DFT results

Within r²SCAN+rVV10, BaAu2S2 (space group I41/amd) is found to have a quadrupole coupling size (Au) of 677 MHz and a highest NQR line (Au) of 342 MHz.
IrCa$_3$SrO$_6$ (space group C2) was studied in r2SCAN meta-GGA, where its quadrupole coupling size (Ir) equals 588 MHz and its highest NQR line (Ir) equals 324 MHz.
Within r2SCAN meta-GGA, IrTa$_2$B$_2$ (space group Immm) is found to have a quadrupole coupling size (Ir) of 164 MHz, a highest NQR line (Ir) of 86.0 MHz and a field gradient's asymmetry (B) of 0.07.
Within r2SCAN meta-GGA, Al$_{10}$Ir$_2$La (space group Cmcm) is found to have a quadrupole coupling size (Ir) of 102 MHz and a highest NQR line (Ir) of 53.3 MHz.
Al$_4$AuBa$_2$Si$_3$ (space group P$\bar{4}$m2) was studied in r2SCAN meta-GGA, where its quadrupole coupling size (Au) equals 328 MHz and its highest NQR line (Au) equals 164 MHz.
SnIrRuZr (space group I$\bar{4}$m2) was studied in r2SCAN meta-GGA, where its quadrupole coupling size (Ru) equals 18.6 MHz, its highest NQR line (Ru) equals 5.58 MHz, its field gradient Vzz (Ir) equals 8.08 ×10²¹ V/m², its field gradient's asymmetry (Ir) equals 0.00, its quadrupole coupling size (Ir) equals 159 MHz and its highest NQR line (Ir) equals 79.7 MHz.
Within r2SCAN meta-GGA, Sr2AuSn (space group P4/mmm) is found to have a quadrupole coupling size (Au) of 92.8 MHz and a highest NQR line (Au) of 46.4 MHz.
Zn$_2$AuCu (space group Pmmn) was studied in r2SCAN meta-GGA, where its quadrupole coupling size (Au) equals 33.5 MHz and its highest NQR line (Au) equals 16.7 MHz.
IrLi$_2$NaCl$_6$ (space group R3) was studied in r2SCAN meta-GGA, where its quadrupole coupling size (Ir) equals 6.90 MHz and its highest NQR line (Ir) equals 3.45 MHz.
Nb2IrB2 (space group P4/mbm) was studied in r2SCAN meta-GGA, where its quadrupole coupling size (Ir) equals 115 MHz, its highest NQR line (Ir) equals 57.7 MHz, its field gradient Vzz (B) equals -0.05 ×10²¹ V/m², its field gradient's asymmetry (B) equals 0.35, its quadrupole coupling size (B) equals 0.045 MHz and its highest NQR line (B) equals 0.023 MHz.
Within r²SCAN+rVV10, Au$_2$Rb$_3$CsP$_2$ (space group Pm) is found to have a quadrupole coupling size (Au) of 788 MHz and a highest NQR line (Au) of 394 MHz.
Within r2SCAN meta-GGA, AuCoCa$_2$N (space group P4/mmm) is found to have a quadrupole coupling size (Co) of 12.6 MHz, a highest NQR line (Co) of 2.69 MHz, a field gradient Vzz (Au) of -6.82 ×10²¹ V/m², a field gradient's asymmetry (Au) of 0.00, a quadrupole coupling size (Au) of 90.2 MHz and a highest NQR line (Au) of 45.1 MHz.
Within r2SCAN meta-GGA, CaScAgAu (space group P4mm) is found to have a quadrupole coupling size (Au) of 112 MHz and a highest NQR line (Au) of 56.1 MHz.
Within r2SCAN meta-GGA, RhOsEuSi$_2$ (space group I$\bar{4}$m2) is found to have a quadrupole coupling size (Os) of 197 MHz and a highest NQR line (Os) of 98.5 MHz.
Within r2SCAN meta-GGA, Al$_7$Au$_3$Gd (space group R$\bar{3}$c) is found to have a quadrupole coupling size (Au) of 81.7 MHz and a highest NQR line (Au) of 45.7 MHz.
Ir$_2$Ca$_8$Sr (space group C2/m) was studied in r2SCAN meta-GGA, where its quadrupole coupling size (Ir) equals 94.0 MHz and its highest NQR line (Ir) equals 48.0 MHz.